Na2ScInCl6 in R3, R3 order with 50% unlike pairs by SevenNet-0 (machine-learned potential) → K0 18 GPa
trimanganese silicide in Fm-3m, no. 225, uniaxially strained by +1% along [111] by MACE-MPA-0 (machine-learned potential) → total energy per atom referenced to zero strain 0.973 meV per atom, applied uniaxial stress (σ > 0 for tension) 2.846 GPa
β-lead dioxide, biaxial ε∥ = +2%, (001) plane by DFT (r2SCAN) → reflectance R at λ = 589 nm 20.30 %, optical constant n at 589 nm 2.443, optical constant k at λ = 589 nm 0.638, optical constant n at 193 nm 1.662, optical constant k at λ = 193 nm 0.804 [experiment: unstrained PbO2 (plattnerite, rutile type, P42/mnm): refractive index = 2.3 (at 589 nm, mean)]
downeyite (selenium dioxide), uniaxially strained by -3.6% along [100] by GW (G0W0@r2SCAN) → photon energy at which the absorption coefficient reaches 10 μm⁻¹ 5.756 eV, reflectance R at λ = 589 nm 11.00 %, optical constant n at 589 nm 1.993, optical constant k at λ = 589 nm 0.000, optical constant n at 193 nm 2.883, optical constant k at λ = 193 nm 0.825 [experiment: unstrained SeO2 (P42/mbc): refractive index = 1.76 (at 589 nm)]
F6MoPb in P312, no. 149, uniaxially strained by -3% along [0001] by hybrid DFT (HSE06) → average Poisson strain 1.666 %
InSb3Te6 in R-3m, no. 166, R-3m ordered phase, 0% dissimilar pairs by r2SCAN+D3(BJ) → calculated density 6.445 g/cm^3, average distance from each atom to its closest neighbor 3.005 Å, unit-cell parameter a 4.267 Å, lattice constant c 122.1 Å
Ru4Cu in Immm, -2.4% biaxial strain in the (001) plane by PET-OMat-S (machine-learned potential) → volume per atom 13.1 Å^3/atom
Lu4CSeS in Imma by MS-B86bl → calculated energy band gap 0.00 eV